PbZrO3 (space group Pbam), Ba on Pb's site, on the 4h site with 8 O neighbours at a mean 2.73 Å, in the growth that favours it most, with chemical potentials relative to the elements of -5.63 eV for Ba and -1.39 eV for Pb by r2SCAN with HSE06 band edges (remark: not checked against measurements) => formation energy at the VBM for charge state 0 -0.06 eV, E_form (EF at midgap) -0.06 eV
amorphous In-Ga-Zn oxide (In:Ga:Zn = 4:1:1), O atom (neighbours Zn at 1.98 Å (which has 5 O), In at 2.13 Å (4 O), In at 2.16 Å (6 O), In at 2.22 Å (6 O); 2.96 Å from the defect) at an O vacancy (charge 0; the missing O was bonded to 2 In, 1 Ga and 1 Zn; nearest metals Ga at 1.3 Å, In at 2.0 Å, In at 2.4 Å, Zn at 2.5 Å and In at 3.5 Å), 1 eV broadening, energy scale calibrated to ZnO's measured peak by r2SCAN with half a core hole (remark: such values missed their lab check; a learned potential made the glass) => O K-edge onset energy (σ = 0.25 Mb) 531.11 eV, center of gravity of the O K-edge absorption from 528 to 548 eV 538.73 eV, O K-edge XANES peak energy (peak 1 of 6) 533.2 eV, photon energy of O K-edge absorption peak 2 of 6 535.4 eV, O K-edge XAS peak energy E_peak (3rd of 6) 537.2 eV, location of the 4th of 6 maxima in the O K-edge absorption cross-section 539.0 eV
N_O in amorphous In-Ga-Zn-O (In:Ga:Zn = 2:1:1), averaged across sites, EF at the CBM, relative to half the N₂ and half the O₂ energies by DD-PBE0 (remark: a learned potential made the glass; not checked against measurements, and a related check on crystals missed; a single hole may be bound too weakly) => defect formation energy E^f[X^q] for q = 0 4.80 eV
bare RuAl(110) surface, surface Ru atom (bonded to 6 Al and 4 Ru, and to 2 C of the adsorbate; 0.2 Å above the adsorbate-free surface's top heavy atom; one of 2 alike) beside reacted Mo(CO)6 (split into C5MoO5 (on Al and Ru) and CO (on Al and Ru)), coverage 1.00 × 10¹⁴ cm⁻² by r2SCAN on r2SCAN+rVV10 geometries (remark: other products may be lower) => net Bader charge of the ruthenium atom in the ground state -1.14 e, final-state Bader charge of Ru, including the core-hole charge -1.08 e, range of initial-state Ru 3d5/2 core-level shifts among like atoms (max − min) 0.32 eV
bare Co(0001), reaction [C6H5N]H* + Hf(NMe2)4 → [C6H5N]Hf(NMe2)3* + HNMe2 (Hf(NMe2)4 = tetrakis(dimethylamido)hafnium) at a full inhibitor layer of aniline (bound by aniline → C6H6N* + ½ H2; 2.0 per nm²), less one molecule per cell,, 1.47 nm² cell by rev-vdW-DF2//r2SCAN+rVV10 (remark: not checked against measurements) => energy of the transition state with respect to the separated reactants -0.43 eV, surface reaction barrier starting from the adsorbed state 0.62 eV, reaction energy before product desorption, relative to the separated reactants -1.30 eV, overall energy change of reaction from isolated reactants to isolated products -0.82 eV
elementary step CH₂C(CH)CH* → CH₂CCH* + CH* on the Ru/Si-terminated (110) surface of RuSi in the CsCl structure type by RPBE//rev-vdW-DF2 => Ea from the adsorbed reactant 1.05 eV
hexafluoroacetylacetone (enol) adsorbed on bare monoclinic HfO2(-111), coverage 0.76 per nm², reacted: split into C5HO2F6 (on Hf) and H (on O), 1 O-H bond opened by RPBE-D3//r2SCAN+rVV10 (remark: not checked against measurements; other products may be lower) => E_ads for reactive adsorption from the gas phase (negative if exothermic) -2.03 eV
pristine Mo(110), MoCl5 adsorbed on a full inhibitor layer of methanesulfonic acid (bound by MeSO3H → CH3SO3* + ½ H2; 5.9 per nm²), less one molecule per cell,, surface cell area 1.54 nm² by optB88-vdW//r2SCAN+rVV10 (remark: not checked against measurements; the adsorbed precursor is ionized, so this holds only at about one per cell; the reference layer relaxed to a lower form) => adsorption energy of the intact molecule, negative when bound -2.69 eV
stack of Al-doped HfO2/SiO2 on Si(001), interface 4, the lower (001) face of Si against SiO2 by r²SCAN (remark: one small model of the interface; the same calculation in HSE06 missed its lab check) => valence band discontinuity, Ev(Si) − Ev(amorphous SiO₂) 3.19 eV, conduction band minimum of amorphous SiO₂ relative to the Si conduction band minimum 2.42 eV
adsorbate-free Si(100) with buckled Si-Si dimers in a p(2×2) arrangement, surface Si atom (bonded to 3 Si, and to B of the adsorbate; 0.3 Å below the adsorbate-free surface's top heavy atom) beside reacted BF3 (split into BF2 (on Si) and F (on Si)), coverage 0.85 × 10¹⁴ cm⁻² by r2SCAN ΔSCF on r2SCAN+rVV10 geometries (remark: its lab check passed, but had no case like this; other products may be lower) => Si 2p3/2 core-level binding energy (CLBE, from the surface's pre-adsorption vacuum level, aligned to one measured peak) 104.14 eV, ΔEB(Si 2p3/2) relative to the substrate line -0.10 eV, initial-state component of the Si 2p3/2 binding energy shift with respect to the substrate line -0.33 eV, relaxation contribution to the Si 2p3/2 chemical shift with respect to the substrate peak 0.23 eV
bulk solid AgCl (space group Fm-3m), etch reaction AgCl(s) + Hacac(g) → Ag(acac)(g) + HCl(g) by HSE06-D3(BJ)//r2SCAN+rVV10 (remark: only r2SCAN+rVV10 has a lab check's verdict) => overall ΔE per removed atom 3.20 eV
W-substitutional Ge in freestanding ML 2H-WSe₂ by r2SCAN+rVV10 (remark: not checked against measurements) => formation energy when neutral (from diamond-structure Ge and bcc W) 4.25 eV
ZnInGaO4 (space group R3m), Fe on Ga's site by r2SCAN with HSE06 band edges (remark: less sure for a partly filled d or f shell; the host's gap may be too narrow; this method missed its lab check) => ε(0/+) − Ev 1.36 eV, Ec − ε(0/+) 1.67 eV
Pt₂Al₃ (space group P3̄m1, no. 164) by RPBE + Boltzmann transport (remark: the same calculation in r2SCAN missed its lab check) => phonon-limited electrical resistivity along a at 673 K 14.2 micro-ohm cm, phonon-limited electrical resistivity along c at 673 K 25.4 micro-ohm cm, orientationally averaged phonon-limited resistivity at 673 K 16.7 micro-ohm cm
C (space group Fd3̄m, no. 227), substitutional Ti, most favourable atomic arrangement for each defect charge by r²SCAN => minimum principal component of the elastic dipole tensor for q = 0 (positive = expansive) 11.5 eV, P2 (q = 0), elastic dipole tensor eigenvalue with P1 ≤ P2 ≤ P3 (positive for expansion) 42.4 eV, P1 in the 0 charge state (elastic dipole principal values ordered P1 ≥ P2 ≥ P3, positive for dilatation of the crystal) 42.4 eV
(111)-oriented TiN with O on every N site of the next growth layer and H attached to one of every three such O atoms, Ga atom (bonded to 3 C, and to O of the surface) of intact adsorbed GaEt3, coverage 1.08 × 10¹⁴ cm⁻² by PBEsol ΔSCF on r2SCAN+rVV10 geometries (remark: its lab check passed, but had no case like this; an idealized termination; its calibration, in a metal, may not carry over; the hole is probably overscreened in this small cell) => Ga 2p3/2 binding energy (referenced to the Fermi level, calibrated to one measured line) 1116.48 eV